We ran MACE-MPA-0 (machine-learned potential) on Nb2Fe3Co in P63/mmc (at 4 GPa) and found that its volume is 12.9 Å^3/atom.
When BaLa<sub>2</sub>SnO<sub>6</sub> in R-3, #148 is calculated with DFT (LDA), the volume is 16.2 Å^3/atom.
When Fr4CuBr3 in Cmmm is calculated with DFT-HSE06, the volume is 53.3 Å^3/atom.
We ran DFT-r2SCAN on NaGaP in C2/m, #12 and found that its formation energy is -0.50 eV atom⁻¹.